{"formula": "acetylacetonate (acac) adlayer on Co/Si-terminated CoSi₂(110)", "case": "1.62 nm² cell, acac: acetylacetonate", "xc": "RPBE//rev-vdW-DF2", "remark": "not checked against measurements; lies above a mixture of thinner and denser layers in rev-vdW-DF2", "average formation energy ΔE_form per adsorbed species at 4.3 adsorbates/nm², with gaseous CH₄, H₂O and H₂ as references [eV]": 7.41}
{"formula": "self-adsorbed atomic Ru on Ru(101̄5)", "case": "simulation cell of 1.35 nm² in the surface plane", "xc": "r2SCAN+rVV10//rev-vdW-DF2", "remark": "not checked against measurements", "ΔE_f per adsorbate at 0.7 nm^-2 vs. Ru(s), mean [eV]": 0.42, "ΔE_f per adsorbate at 5.9 nm^-2 vs. Ru(s), mean [eV]": 0.06, "ΔE_f per adsorbate at 8.9 nm^-2 vs. Ru(s), mean [eV]": 0.04, "ΔE_f per adsorbate at 17.7 nm^-2 vs. Ru(s), mean [eV]": 0.04}
{"formula": "W(110) surface with a cyclopentadienyl adlayer", "case": "simulation cell of 1.78 nm² in the surface plane", "xc": "optB88-vdW//rev-vdW-DF2", "remark": "not checked against measurements; a forced packing, past saturation", "mean formation energy per adsorbate at 4.5 per nm², against CH₄(g) and H₂(g) [eV]": 4.61}
{"formula": "adsorbed (CH₃)₃CN on the (111) surface of molybdenum", "case": "simulation cell of 1.55 nm² in the surface plane", "xc": "rev-vdW-DF2", "remark": "not checked against measurements", "average formation energy ΔE_form per adsorbed species at 0.6 adsorbates/nm², with gaseous CH₄, NH₃ and H₂ as references [eV]": 1.44, "average formation energy ΔE_form per adsorbed species at 1.3 adsorbates/nm², with gaseous CH₄, NH₃ and H₂ as references [eV]": 1.44, "average formation energy ΔE_form per adsorbed species at 1.9 adsorbates/nm², with gaseous CH₄, NH₃ and H₂ as references [eV]": 1.43, "average formation energy ΔE_form per adsorbed species at 2.6 adsorbates/nm², with gaseous CH₄, NH₃ and H₂ as references [eV]": 1.49, "average formation energy ΔE_form per adsorbed species at 3.2 adsorbates/nm², with gaseous CH₄, NH₃ and H₂ as references [eV]": 1.57, "average formation energy ΔE_form per adsorbed species at 3.9 adsorbates/nm², with gaseous CH₄, NH₃ and H₂ as references [eV]": 1.83}
{"formula": "N adatom overlayer on Si-terminated TiSi₂(111) (C54 phase)", "case": "simulation cell of 1.36 nm² in the surface plane", "xc": "optB88-vdW//rev-vdW-DF2", "remark": "not checked against measurements; the surface itself rearranges", "mean formation energy per adsorbate at 17.6 per nm², against N₂(g) [eV]": -1.30, "mean formation energy per adsorbate at 20.6 per nm², against N₂(g) [eV]": -1.29}
{"formula": "HfN(100) slab with Hf/N termination and a CH₃O adsorbate layer", "case": "simulation cell of 1.03 nm² in the surface plane", "xc": "optB88-vdW//rev-vdW-DF2", "remark": "not checked against measurements; the surface itself rearranges; lies above a mixture of thinner and denser layers in rev-vdW-DF2; the program warned about an electronic state", "average formation energy ΔE_form per adsorbed species at 10.7 adsorbates/nm², with gaseous CH₄, H₂O and H₂ as references [eV]": -0.62}
{"formula": "an adlayer of atomic Si on Mo/Si-terminated tetragonal MoSi2(110)", "case": "1.25 nm² cell", "xc": "rev-vdW-DF2", "remark": "not checked against measurements; lies above a mixture of thinner and denser layers in rev-vdW-DF2", "mean formation energy per adsorbate at 5.6 per nm², against SiH₄(g) and H₂(g) [eV]": -0.43, "mean formation energy per adsorbate at 8.0 per nm², against SiH₄(g) and H₂(g) [eV]": -0.40}
{"formula": "an adlayer of MeCp on Ir(111)", "case": "1.03 nm² cell", "xc": "optB88-vdW//rev-vdW-DF2", "remark": "not checked against measurements; a forced packing, past saturation", "mean formation energy per adsorbate at 3.9 per nm², against CH₄(g) and H₂(g) [eV]": 5.42}
{"formula": "an adlayer of atomic Cl on Al-terminated Al3Ta(110)", "case": "1.4 nm² cell", "xc": "rev-vdW-DF2", "remark": "not checked against measurements; the surface itself rearranges", "mean formation energy per adsorbate at 7.2 per nm², against Cl₂(g) [eV]": -2.27, "mean formation energy per adsorbate at 8.6 per nm², against Cl₂(g) [eV]": -2.24, "mean formation energy per adsorbate at 10.0 per nm², against Cl₂(g) [eV]": -2.15}
{"formula": "atomic N overlayer on Si-terminated RhSi(011) in the MnP structure, with axes b < a < c", "case": "simulation cell of 1.58 nm² in the surface plane", "xc": "optB88-vdW//rev-vdW-DF2", "remark": "not checked against measurements", "mean formation energy per adsorbate at 0.6 per nm², against N₂(g) [eV]": 0.66}
{"formula": "an adlayer of acac on Sc/Si-terminated ScSi(010) (axes c < a < b)", "case": "1.6 nm² cell, acac: acetylacetonate", "xc": "optB88-vdW//rev-vdW-DF2", "remark": "not checked against measurements; the program warned about an electronic state; may be far too high, as forms that rebuild the surface were set aside", "average formation energy ΔE_form per adsorbed species at 4.4 adsorbates/nm², with gaseous CH₄, H₂O and H₂ as references [eV]": 2.74}
{"formula": "Al₃Sc(111) slab with Al/Sc termination and a C₂H₅ adsorbate layer", "case": "simulation cell of 1.16 nm² in the surface plane", "xc": "r2SCAN+rVV10//rev-vdW-DF2", "remark": "not checked against measurements; at best metastable in rev-vdW-DF2; a forced packing, past saturation", "mean formation energy per adsorbate at 12.1 per nm², against CH₄(g) and H₂(g) [eV]": 3.00}
{"formula": "layer of adsorbed SiF on Si-terminated HfSi(210) (lattice parameters b < c < a)", "case": "simulation cell of 1.07 nm² in the surface plane", "xc": "rev-vdW-DF2", "remark": "not checked against measurements", "average formation energy ΔE_form per adsorbed species at 3.7 adsorbates/nm², with gaseous HF, SiH₄ and H₂ as references [eV]": -1.50, "average formation energy ΔE_form per adsorbed species at 7.5 adsorbates/nm², with gaseous HF, SiH₄ and H₂ as references [eV]": -1.48, "average formation energy ΔE_form per adsorbed species at 9.4 adsorbates/nm², with gaseous HF, SiH₄ and H₂ as references [eV]": -1.45, "average formation energy ΔE_form per adsorbed species at 11.2 adsorbates/nm², with gaseous HF, SiH₄ and H₂ as references [eV]": -1.38, "average formation energy ΔE_form per adsorbed species at 12.2 adsorbates/nm², with gaseous HF, SiH₄ and H₂ as references [eV]": -1.32, "average formation energy ΔE_form per adsorbed species at 13.1 adsorbates/nm², with gaseous HF, SiH₄ and H₂ as references [eV]": -1.24}
{"formula": "overlayer of SiF species on the NiSi(010) slab terminated by both Ni and Si atoms (bulk axes b < a < c)", "case": "simulation cell of 1.16 nm² in the surface plane", "xc": "RPBE//rev-vdW-DF2", "remark": "not checked against measurements; lies above a mixture of thinner and denser layers in rev-vdW-DF2", "average formation energy ΔE_form per adsorbed species at 3.5 adsorbates/nm², with gaseous HF, SiH₄ and H₂ as references [eV]": -1.69}
{"formula": "an adlayer of SiCl on Si-terminated tetragonal WSi2(112)", "case": "1.24 nm² cell", "xc": "RPBE//rev-vdW-DF2", "remark": "not checked against measurements; the surface itself rearranges", "average formation energy ΔE_form per adsorbed species at 6.4 adsorbates/nm², with gaseous SiH₄, HCl and H₂ as references [eV]": -0.65, "average formation energy ΔE_form per adsorbed species at 10.5 adsorbates/nm², with gaseous SiH₄, HCl and H₂ as references [eV]": -0.27}
{"formula": "adsorbed layer of F atoms on Rh(111)", "case": "simulation cell of 1.01 nm² in the surface plane", "xc": "r2SCAN+rVV10//rev-vdW-DF2", "remark": "the slab's lower magnetic state isn't used", "mean formation energy per adsorbate at 1.0 per nm², against F₂(g) [eV]": -2.89, "mean formation energy per adsorbate at 4.0 per nm², against F₂(g) [eV]": -2.90, "mean formation energy per adsorbate at 6.0 per nm², against F₂(g) [eV]": -2.83, "mean formation energy per adsorbate at 7.9 per nm², against F₂(g) [eV]": -2.75, "mean formation energy per adsorbate at 9.9 per nm², against F₂(g) [eV]": -2.65, "mean formation energy per adsorbate at 11.9 per nm², against F₂(g) [eV]": -2.56}
{"formula": "an adlayer of atomic N on Co/Si-terminated CoSi(100)", "case": "1.17 nm² cell", "xc": "r2SCAN+rVV10//rev-vdW-DF2", "remark": "not checked against measurements; the surface itself rearranges; at best metastable in rev-vdW-DF2; lies above a mixture of thinner and denser layers in rev-vdW-DF2; the energy of spin polarization is rev-vdW-DF2's; may be far too high, as forms that rebuild the surface were set aside; the slab's lower magnetic state isn't used", "mean formation energy per adsorbate at 10.2 per nm², against N₂(g) [eV]": 0.04, "mean formation energy per adsorbate at 11.9 per nm², against N₂(g) [eV]": 0.01}
{"formula": "an adlayer of atomic H on N-terminated ε-TaN(10-11)", "case": "1.12 nm² cell", "xc": "rev-vdW-DF2", "remark": "not checked against measurements", "mean formation energy per adsorbate at 0.9 per nm², against H₂(g) [eV]": -0.96, "mean formation energy per adsorbate at 3.6 per nm², against H₂(g) [eV]": -0.96, "mean formation energy per adsorbate at 7.1 per nm², against H₂(g) [eV]": -0.85, "mean formation energy per adsorbate at 14.3 per nm², against H₂(g) [eV]": -0.63, "mean formation energy per adsorbate at 17.9 per nm², against H₂(g) [eV]": -0.58, "mean formation energy per adsorbate at 21.4 per nm², against H₂(g) [eV]": -0.41}